First-principles data

| Formula | Space group | Functional | Remark | Energy of mixing from Si and Bi in the Pm-3m structure [meV/atom] |
|---|---|---|---|---|
| Bi7Si | Pm-3m | RPBE | doubtful: it includes the strain energy of another functional's geometry | 129.4 |